gaseous LuBr2, name: lutetium dibromide
functional: ωB97M-V//ωB97X-D3(BJ)
Lu 6s share of the orbital emptied by vertical ionization: 65 %
Lu 5d share of the orbital emptied by vertical ionization: 14 %
Br 4p share of the orbital emptied by vertical ionization: 5 %
share of the orbital emptied by vertical ionization that lies outside the free atoms' occupied shells: 15 %
root-mean-square radius of the orbital emptied by vertical ionization: 1.9 Å